DFT results

Task: estimate the r²SCAN result for ordered Co-for-Ti substitution (1 per 8 Ti sites) in TiN [Fm$\bar{3}$m] (neutral Ti7CoN8 cell of symmetry Fm-3m, in tension along [100], other stresses relaxed).
Answer: μ$_{tot}$ (per 16-atom cell, 12.5% tensile strain) 2.32 μ_B, μ$_{tot}$ (per 16-atom cell, 15% tensile strain) 2.14 μ_B, μ$_{tot}$ (per 16-atom cell, 17.5% tensile strain) 1.93 μ_B and μ$_{tot}$ (per 16-atom cell, 20% tensile strain) 1.81 μ_B

Q: What does RPBE//rev-vdW-DF2 give for the reaction Ni(iPr-amd)2* → Ni(CH3CH(CH2)NC(CH3)NCH(CH3)CH3)(iPr-amd)* + H* on Al/Ni-terminated NiAl(110) precovered with 2.4 CH3 per nm² (1.64 nm² cell, iPr-amd: N,N'-diisopropylacetamidinate) (remark: DFT didn't follow the whole path; the reactant is unbound in this method, so this means little)?
A: The E$_{TS}$ − E$_{IS}$, with the adsorbed reactant as initial state is 1.17 eV.

Task: estimate the rev-vdW-DF2 result for the B adatom on Mo(111) (1.9 B/nm², most stable site).
Answer: largest atomic displacement in the host lattice 0.25 Å and host-lattice strain energy 0.38 eV

Task: estimate the ωB97M-V/SMD//B3LYP-D4 result for OH⁻-induced Si–C bond scission in Si(OH)$_3$–CH$_3$ (low-k OSG cluster model) in aqueous solution (explicit solvation by 2 further H2O, 1 mol dm⁻³ etchant, by an associative mechanism) (remark: this method missed its lab check; B3LYP-D4 and ωB97M-V disagree, so the saddle may be misplaced).
Answer: Gibbs free energy barrier at 25 °C (largest rise from the reactants or any preceding minimum) 122.5 kJ mol⁻¹, log10 of the reaction rate per bond in 1/s from the Eyring equation at 25 °C with 1 M etchant -8.7 and log_10 of the second-order transition-state theory rate constant per bond in M⁻¹ s⁻¹ (25 °C, dilute limit) -7.1

Q: What does r²SCAN molecular dynamics give for the recoil ejection of Al(OH) from the surface of hydroxylated α-Al2O3(0001), with 5.1 terminal OH and 5.1 bridging OH per nm² (one run with Al(OH) recoiling as a unit at an initial 14.98 eV along the outward normal, bound to the surface by 3 Al–O bonds, its Al starting 2.31 Å below the uppermost atom, 1.37 nm² supercell at 0 K)?
A: The Al(OH) displacement along the outward normal at t = 6.62 fs is 0.52 Å, the Al(OH) displacement along the outward normal at t = 13.56 fs is 1.01 Å, the Al(OH) displacement along the outward normal at t = 23.37 fs is 1.55 Å, the Al(OH) displacement along the outward normal at t = 35.37 fs is 2.01 Å, the Al(OH) displacement along the outward normal at t = 54.87 fs is 2.53 Å and the Al(OH) displacement along the outward normal at t = 80.32 fs is 3.02 Å.

Q: What does PBEsol ΔSCF on r²SCAN+rVV10 geometries give for a surface Ir atom (bonded to 9 Ir, and to Si of the adsorbate; 1.2 Å below the adsorbate-free surface's top heavy atom) beside reacted SiH3(NEt2) (split into C4H11NSi (on Ir and O), OH (with O from the slab, with no bond to the surface) and H (on Ir)) on Ir(111), with a quarter layer of O in fcc hollows (2×2) (coverage 0.98 per nm²) (remark: its lab check passed, but had no case like this; other products may be lower)?
A: The Ir 4f7/2 core-level binding energy relative to E$_F$ (calibrated against one experimental peak) is 60.56 eV and the XPS chemical shift of Ir 4f7/2 from the substrate component is -0.25 eV.

Task: estimate the rev-vdW-DF2//r²SCAN+rVV10 result for the etch step (*O)SiF3 + HBr(g) → *OH + SiBrF3(g) (HBr breaking the last Si-O back bond; once the site has reacted with 2 HF) on (101) surface of α-cristobalite SiO$_2$ with a single-silanol density of 4.9 nm⁻² (simulation cell of 1.63 nm²) (remark: not checked against measurements; a proton is already shared or passed in the adsorbed state).
Answer: adsorption energy E$_{ads}$ before reaction (negative = exothermic) -0.38 eV

Q: What does r²SCAN+rVV10 give for the ligand transfer F* + AlCl(CH3)2 → Cl* + AlF(CH3)2, which hands Cl to a top Sn atom (originally bonded to 5 O and 1 F) on fluorinated rutile SnO$_2$(110) (9.3 F/nm²) (surface area of 1.29 nm² per cell) (remark: other bonds change too; sensitive to the slab's thickness)?
A: The ZPE correction to the reaction energy (separated reactants → separated products) is 0.00 eV.